* N_O in a-InGaZnO4, on O site, pre-defect bond distances to Ga/Zn/In = 1.84/1.96/2.19 Å: HSE06 (remark: a learned potential made the glass; not checked against measurements, and a related check on crystals missed; a single hole may be bound too weakly; one site in one model; includes a lasting rearrangement of the glass) effective correlation energy U 0.81 eV
* V_N near the SiO2/GaN interface on the polar faces of GaN, d = 1.3 Å from interface 1 into GaN, (0001) Ga-face of GaN abutting SiO2, NN: 4 Ga: r²SCAN (remark: one site in one model; the defect moves or rebonds away from this site; includes a wider rearrangement of the stack; the same calculation in HSE06 missed its lab check) effective correlation energy U_eff at charge state 0 0.36 eV, effective correlation energy U_eff at charge state -1 1.23 eV, effective correlation energy U_eff at charge state -2 -0.14 eV
* C_Si near the 4H-SiC(1-100)/SiO2 interface, 1.1 Å into the 4H-SiC from interface 1, at a site bonded to 3 C + 1 O: HSE06 (remark: one site in one model; this method missed its lab check) effective correlation energy U_eff at charge state 0 3.85 eV, effective correlation energy U_eff at charge state -1 -0.32 eV
* O interstitial in amorphous In-Ga-Zn-O (In:Ga:Zn = 3:1:1), at a site where it rests at charge 0 as a peroxide ion, with O bonded to In at 2.16 Å, In at 2.19 Å, and O bonded to In at 2.16 Å, In at 2.19 Å, Zn at 2.48 Å: DD-PBE0 (remark: a learned potential made the glass; not checked against measurements, and a related check on crystals missed; a single hole may be bound too weakly; one site in one model) effective correlation energy U -0.15 eV